Simulation summary

[PBEsol+D3(BJ)] monoclinic LuBiO4(0 1 0) slab (space group C2/c, monoclinic), 10.9-Å-thick slab (remark: doubtful: it includes the strain energy of another functional's geometry): surface energy σ = 1.9 J m-2
[HSE] tetragonal BaAuSn3(1 0 0) slab (space group I4mm, tetragonal), 5.0-Å-thick slab (remark: doubtful: it includes the strain energy of another functional's geometry): surface energy σ = 0.5 J m-2
[EAM (force field)] tetragonal MgAg2Cu(1 0 0) slab (space group I-4m2, tetragonal), 5.9-Å-thick slab: surface energy σ = 0.9 J m-2
[r²SCAN] Ti3WRu4 (space group R-3m), (11-20) surface, 4.3 Å film: surface energy σ = 2.4 J m-2
[r²SCAN] orthorhombic Y2Pt(0 0 1) slab (space group Pnma, orthorhombic), 4.4-Å-thick slab: surface energy σ = 0.8 J m-2
[MACE-MPA-0 (machine-learned potential)] monoclinic LuO2(0 1 0) slab (space group C2/m, monoclinic), 7.1-Å-thick slab: surface energy σ = 1.3 J m-2
[HSE] tetragonal HfGaAl(1 0 0) slab (space group P4/nmm, tetragonal), 7.7-Å-thick slab (remark: doubtful: it includes the strain energy of another functional's geometry): surface energy σ = 1.7 J m-2
[PET-OMat-S (machine-learned potential)] rhombohedral AuCoS2(10-10) slab (space group R-3m, rhombohedral), 5.7-Å-thick slab: surface energy σ = 0.8 J m-2
[r2SCAN+rVV10] TiTe (space group Pnma), (110) surface, 9.7 Å film (remark: doubtful: it includes the strain energy of another functional's geometry): surface energy σ = 1.3 J m-2
[SCAN+rVV10] ZrTiN2 (space group I41/amd), (001) surface, 10.9 Å film (remark: doubtful: it includes the strain energy of another functional's geometry): surface energy σ = 1.7 J m-2
[SevenNet-0 (machine-learned potential)] Zr4SnPN2 (space group P-6m2), (11-20) surface, 6.7 Å film: surface energy σ = 1.4 J m-2
[GGA-PBEsol] orthorhombic TiW(1 1 0) slab (space group Cmme, orthorhombic), 7.7-Å-thick slab: surface energy σ = 2.9 J m-2